Calculated properties

| Compound | Symmetry | System | Method | Remark | Result |
|---|---|---|---|---|---|
| rock-salt NaBr | Fm3̄m | +2% uniaxial strain parallel to [110] | DFT-LDA | - | directionally averaged hole effective mass (harmonic mean) 0.939 m0; strain energy Es 1.005 meV/atom; σ (uniaxial, tension positive) 0.638 GPa |
| MgZnSi | F4̄3m | - | PET-OMAD-S (machine-learned potential) | without LO-TO splitting | ω_max(Γ) 248 cm⁻¹ |
| GeSi₃ | P3m1 | (0001) biaxial strain, ε = -2.4% | PET-OMAD-S (machine-learned potential) | - | cell volume per atom 20 Å^3/atom |
| Na₂CdSnBr₆ | R3 | - | r2SCAN meta-GGA | - | formation energy per atom -1.4 eV atom⁻¹ |